HSE06@PBE gives cubic perovskite CsPbF₃ a calculated direct band gap of 3.748 eV.
DFT-HSE06 predicts that B5AlN4P2 in R3 has a calculated E_gap of 3.38 eV.
BEEF-vdW predicts that NaHg2GaS4 in P1 has an average electron effective mass of 0.12 m0.
PET-OMAD-S (machine-learned potential) gives Na₂SiAsP in Ima2, orthorhombic (remark: without LO-TO splitting) a top zone-centre optical mode of 474 cm-1.
DFT-r2SCAN predicts that YFeSi in Pnma, orthorhombic has a volumetric mass density of 5.810 g/cm³, a nearest-neighbor distance averaged over all atoms of 2.502 Å, an a of 6.913 Å, a lattice constant b of 4.213 Å, a lattice parameter c of 6.785 Å and an average distance from the Y site to its 16 nearest neighbors of 3.113 Å.
DFT-HSE06 predicts that Zr₄BN₃ in Pm-3m, cubic (at 2 GPa) has a density of electronic states g(E) within roughly 0.2 eV on either side of the Fermi level of 0.270 states/eV per atom.
DFT-r2SCAN predicts that Zn₄MnSe₄Te in I-4, tetragonal has a volume of 24.3 Å3/atom.
DFT-PBEsol gives FePd₃Ni₄ in Immm, orthorhombic a density of electronic states g(E) within roughly 0.2 eV on either side of the Fermi level of 1.199 states/eV per atom, a spin polarisation of the electronic states near the Fermi level of -72.61 % and a max. atomic spin moment m_s of 3.089 Bohr magnetons.